Computed values

Q: What does ωB97X-D3(BJ) give for gaseous OsO3F (name: fluorotrioxoosmium)?
A: The widest angle at osmium between two Os–O bonds is 118 degrees.